PET-OMAD-S (machine-learned potential) predicts that HfNbC2 (P4/mmm) has an elastic stiffness c44 of 123.4 GPa, a VRH Poisson's ratio of 0.239, a longitudinal wave speed c_L in a polycrystal of 6.639 km s⁻¹, a polycrystalline transverse sound velocity of 3.885 km s⁻¹ and a Debye temperature (elastic) of 567.1 K.